Simulation summary

When Mo replacing Al at the coincidence heterointerface of RuAl(110) and the Ta-terminated (0001) face of WC-prototype TaN (one solute per 1.51 nm² of interface, lattice-matched at 6:10 surface cells with a 24.7° twist, mismatch strain of 1.6% and -0.5% taken up by TaN) is calculated with RPBE (remark: not checked against measurements; an idealized interface, with no sites tried inside the TaN), the E_seg,min (from a substitutional site in bulk RuAl, negative if bound) is 0.06 eV.